{"formula": "NbNi₈V₃", "sg": "Immm, #71", "xc": "r2SCAN", "lowest zone-center optical phonon frequency (negative if imaginary) [cm⁻¹]": -67.17}
{"formula": "Mo₅Nb₃", "sg": "Fmmm, #69", "xc": "PET-MAD-S 1.6 (machine-learned potential)", "lowest zone-center optical phonon frequency (negative if imaginary) [cm⁻¹]": 129.1}
{"formula": "GeSbZr", "sg": "P4/nmm, #129", "case": "+2% uniaxial strain along [001], other dimensions held", "xc": "r2SCAN", "lowest zone-center optical phonon frequency (negative if imaginary) [cm⁻¹]": 94.56}
{"formula": "AlGa₂In₂Sb₅", "sg": "R3m, #160", "xc": "r2SCAN", "lowest zone-center optical phonon frequency (negative if imaginary) [cm⁻¹]": 28.43}
{"formula": "BTaW", "sg": "Cmcm, #63", "xc": "PBEsol", "lowest zone-center optical phonon frequency (negative if imaginary) [cm⁻¹]": 129.9, "electron-phonon coupling parameter": 0.276, "conduction-electron mean free path at 300 K [nm]": 13.85}
{"formula": "hafnium trisulfide", "sg": "P2₁/m, #11", "case": "+4.5% uniaxial strain along [010]", "xc": "r2SCAN+D3(BJ)", "lowest zone-center optical phonon frequency (negative if imaginary) [cm⁻¹]": 73.48}
{"formula": "AsO₈VY₂", "sg": "I-4m2, #119", "xc": "PET-OMAD-S (machine-learned potential)", "lowest zone-center optical phonon frequency (negative if imaginary) [cm⁻¹]": 99.07, "average κ_L at 300 K [W/m·K]": 7.920, "κ_L perpendicular to c at 300 K [W/m·K]": 6.506, "c-axis component of the lattice thermal conductivity tensor at 300 K [W/m·K]": 10.75, "directionally averaged lattice thermal conductivity at 300 K without isotope scattering [W/m·K]": 7.928}
{"formula": "Hg₂S₃SeSi", "sg": "P1, #1", "xc": "PBEsol", "lowest zone-center optical phonon frequency (negative if imaginary) [cm⁻¹]": 37.15}
{"formula": "CaCu₄Sb₂", "sg": "R-3m, #166", "xc": "r2SCAN", "lowest zone-center optical phonon frequency (negative if imaginary) [cm⁻¹]": 22.24}
{"formula": "Ag₂I₆Te", "sg": "R-3, #148", "xc": "rVV10", "lowest zone-center optical phonon frequency (negative if imaginary) [cm⁻¹]": 21.69}
{"formula": "CdPb₄STe₄", "sg": "R-3m, #166", "case": "at 2 GPa", "xc": "r2SCAN", "lowest zone-center optical phonon frequency (negative if imaginary) [cm⁻¹]": 32.86}
{"formula": "CaPb₃Se₄", "sg": "Cmmm, #65", "xc": "PET-MAD-S 1.6 (machine-learned potential)", "lowest zone-center optical phonon frequency (negative if imaginary) [cm⁻¹]": 37.78}